DFT results

compound; space group; case; method; remark; result
initially clean amorphous HfO₂ after adsorption of 7.5 HCl/nm²; -; in-plane supercell area: 1.20 nm2; r2SCAN+rVV10; "a rebuilt layer, which a real surface needn't reach; one patch of a glass that a learned potential made"; broken back-bond count per simulation cell 6
clean, distorted cubic TaN(100) surface; -; Ta atom (bonded to 5 Cl, and to N and 2 Ta of the surface) of intact adsorbed TaCl5, surface coverage 0.65 nm⁻²; r2SCAN+rVV10; "the thin slab distorts; the surface is metastable, as it has a lower form"; "shortest Ta–Cl bond 2.41 angstrom; length of the longest tantalum–chlorine bond 2.51 angstrom; distance from adsorbate Ta to the bonded surface N atom 2.22 angstrom; tantalum–tantalum bond length to the surface 2.83 angstrom; height above the topmost non-hydrogen atom of the adsorbate-free surface 1.6 angstrom"
an extra La atom in amorphous HfSiO4; -; charge +1, Fermi level at mid-gap, mean over cells' lowest sites; PBEsol on r2SCAN geometries; "not checked against measurements; a learned potential made the glass; charge or spin leaves the guest in some cells"; "insertion energy relative to bulk La -2.93 eV; solution energy referenced to the isolated La atom -7.68 eV"
ordered In₀.₇₅Al₀.₂₅As; P4̄3m; Be_In, atomically ordered alloy; DD-RSH-CAM + a hydrogenic model with r2SCAN's band mass; "spin-orbit coupling matters here, and is left out; this method missed its lab check"; "(0/-) acceptor level above the valence band 0.04 eV; (0/-) acceptor level below the conduction band 1.11 eV"
Pca2₁ HfO₂ with La on 6.25% and Ta on 6.25% of the cation sites; -; (001) thin film, in-plane biaxial strain -2%, one Hf₂₈La₂Ta₂O₆₄ quasirandom supercell, homogeneous ferroelectric switching along the Pbcm path in which O²⁻ penetrates the cation planes; HSE06 on r2SCAN+rVV10 geometries; -; computed band gap (at the transition state) 5.15 eV
diffusion of the pair of substitutional As and a vacancy on Si sites along the (114)[1-10] symmetric tilt grain boundary in C11b WSi2; -; -; DFT (r2SCAN); not checked against measurements; "migration energy along [11̄0] 1.98 eV; migration energy along [221̄] 3.05 eV; lowest activation energy for migration along the boundary minus that in the bulk 0.98 eV; migration barrier in the easiest direction minus the bulk's, plus the segregation energy -1.17 eV"
GeSi3; P-4m2; Co on Si's site, an ordered alloy, on the 1c site with 4 Si neighbours at a mean 2.36 Å; r2SCAN with HSE06 band edges; this method missed its lab check on levels; zero-phonon line energy E_ZPL for capture of an electron by the defect with charge +1 0.63 eV
amorphous indium gallium zinc oxide with an atomic ratio of In:Ga:Zn = 5:1:3; -; "O atom (bonded to 3 In and 1 Ga; to 1 In and 2 Ga without the defect; 2.55 Å from the defect) at interstitial H (charge -1; as H on metal; nearest metals Zn at 1.7 Å, Zn at 1.9 Å, In at 2.3 Å, Ga at 2.4 Å and Zn at 3.1 Å)"; HSE06 on r2SCAN geometries; "such values missed their lab check; a learned potential made the glass; usually not the lowest form at this charge"; ¹⁷O quadrupole coupling C_Q (eQV_zz/h) 3.27 MHz